When Ga₃SiCN₃ (Pm) is calculated with r2SCAN meta-GGA, the high-frequency dielectric constant is 5.60.
When PdTeBrCl (P1̄) is calculated with Boltzmann equation in r2SCAN+rVV10, the fractional contribution of intermode tunnelling to κ_ph at T = 300 K from the phonon Boltzmann equation in r2SCAN is 5.00 %, the κ_ph anisotropy ratio (max/min, 300 K, r2SCAN-BTE) is 3.84, the lattice thermal conductivity along the least conductive direction at 300 K (dispersion-corrected r2SCAN) is 0.89 W m-1 K-1, the mean fractional phonon linewidth ⟨Γ/ω⟩ at T = 300 K from vdW-corrected r²SCAN is 1.9 % and the directionally averaged lattice thermal conductivity κ_L at 300 K from the r2SCAN phonon BTE is 2.07 W m-1 K-1.
When double perovskite barium manganese tungstate (temperature: 300) is calculated with GGA-PBEsol, the PBEsol-BTE ratio of four-phonon to total scattering for heat-transporting modes at T = 300 K is 21.2 % and the mean free path at which the normalised cumulative κ_ph reaches 0.5 at 300 K in PBEsol BTE calculations is 3.4 nm.
We ran r2SCAN meta-GGA on YMg₄Pd (Pmma) and found that its theoretical density is 3.63 g/cc, its decomposition energy (negative if stable) is 16 meV atom⁻¹, its cohesive energy is 2.86 eV per atom and its N(E_F) is 0.51 per eV per atom.
When HgZn2Se3 (Cc) is calculated with a fit to the RPA's screening (on r2SCAN's bands), the range-separation parameter is 1.19 Å⁻¹.
We ran r2SCAN+rVV10 on Y₃O (R3̄c) and found that its formation energy per atom is -1.55 eV per atom.
When hydrazine bisborane (Pc) is calculated with r2SCAN meta-GGA, the mean atomic volume is 7.5 Å³/atom.
We ran r2SCAN meta-GGA on La2ReO5 (I4/m) and found that its mean atomic volume is 15.1 Å³/atom.